Computed values

trigonal cadmium chloride in P-3m1, trigonal was studied in HSE06+D3, where its enthalpy of formation equals -1.30 eV/atom. Experiment gives CdCl2 (R-3m) a formation enthalpy of -391.5 kJ/mol (298 K).
Within r²SCAN, monoclinic PrBiHf2O7 in P2_1, monoclinic is found to have a cell volume per atom of 14.2 Å3/atom.